First-principles data

When cleavage of the Ni(CO)$_{2}$–N$_{2}$ bond in gas-phase Ni(CO)$_{2}$(N$_{2}$) is calculated with r2SCAN-D4//ωB97X-D3(BJ) (remark: not checked against measurements), the bond dissociation energy at 0 K is 0.88 eV.

We ran r2SCAN-D4//ωB97X-D3(BJ) on cleavage of the Mo(CO)–C$_{6}$H$_{6}$ bond in gas-phase Mo(C$_{6}$H$_{6}$)(CO) (remark: not checked against measurements) and found that its bond dissociation energy at 0 K is 2.47 eV.

We ran CCSD(T)//ωB97X-D3(BJ) on the removal of OH from gaseous IrCl2(OH) to leave IrCl2 (remark: not checked against measurements; a ground state's spin is unsure) and found that its bond dissociation energy at 0 K is 2.61 eV.

When the gas-phase dissociation CuCp(NMe3) → CuCp + NMe3 is calculated with ωB97M-V//ωB97X-D3(BJ) (remark: not checked against measurements), the bond dissociation energy at 0 K is 1.51 eV.

We ran ωB97M-V//ωB97X-D3(BJ) on the gas-phase dissociation HfCp(NH2)3 → Hf(NH2)3 + Cp (remark: not checked against measurements) and found that its bond dissociation energy at 0 K is 4.40 eV.

When cleavage of the Ru(CO)$_{2}$–C$_{2}$H$_{4}$ bond in gas-phase Ru(C$_{2}$H$_{4}$)(CO)$_{2}$ is calculated with ωB97M-V//ωB97X-D3(BJ) (remark: not checked against measurements), the bond dissociation energy at 0 K is 1.50 eV.

When cleavage of the Co(SiH$_{3}$)(CO)$_{3}$–CO bond in gas-phase Co(SiH$_{3}$)(CO)$_{4}$ is calculated with PBE0-D3(BJ)//ωB97X-D3(BJ) (remark: not checked against measurements), the bond dissociation energy at 0 K is 1.60 eV.

We ran B2GP-PLYP-D3(BJ)//ωB97X-D3(BJ) on cleavage of the CF$_{3}$–CF$_{2}$ bond in gas-phase C$_{2}$F$_{5}$ (parent molecule: pentafluoroethyl radical) (remark: not checked against measurements) and found that its bond dissociation energy at 0 K is 2.43 eV.

When the gas-phase dissociation OsMe2 → OsMe + CH3 is calculated with CCSD(T)//ωB97X-D3(BJ) (remark: not checked against measurements), the bond dissociation energy at 0 K is 2.63 eV.

We ran CCSD(T)//ωB97X-D3(BJ) on cleavage of the FeH$_{2}$–CO bond in gas-phase FeH$_{2}$(CO) (remark: not checked against measurements; a ground state's spin is unsure) and found that its bond dissociation energy at 0 K is 0.40 eV.

We ran r2SCAN-D4//ωB97X-D3(BJ) on cleavage of the FeI(CO)$_{3}$–CO bond in gas-phase FeI(CO)$_{4}$ (remark: not checked against measurements; a ground state's spin is unsure) and found that its bond dissociation energy at 0 K is 1.42 eV.

When the gas-phase dissociation Sn(NMe2) → Sn + NMe2 is calculated with PBE0-D3(BJ)//ωB97X-D3(BJ) (remark: not checked against measurements; an atom's spin-orbit lowering may be too small), the bond dissociation energy at 0 K is 2.45 eV.

When the gas-phase dissociation [CuCl]2 → CuCl + CuCl is calculated with B2GP-PLYP-D3(BJ)//ωB97X-D3(BJ) (remark: not checked against measurements), the bond dissociation energy at 0 K is 2.24 eV.

When gas-phase OsO$_{2}$ fragmenting into OsO and atomic oxygen is calculated with ωB97M-V//ωB97X-D3(BJ) (remark: not checked against measurements; a ground state's spin is unsure; spin-contaminated; lacks the spin-orbit correction), the bond dissociation energy at 0 K is 6.34 eV.

When gas-phase RuFCl$_{3}$ fragmenting into RuFCl$_{2}$ and atomic chlorine is calculated with B2GP-PLYP-D3(BJ)//ωB97X-D3(BJ) (remark: not checked against measurements; a ground state's spin is unsure; an electronic state is unsure), the bond dissociation energy at 0 K is 2.47 eV.

When gas-phase GeCl$_{2}$Br fragmenting into GeClBr and atomic chlorine is calculated with B2GP-PLYP-D3(BJ)//ωB97X-D3(BJ) (remark: not checked against measurements), the bond dissociation energy at 0 K is 1.96 eV.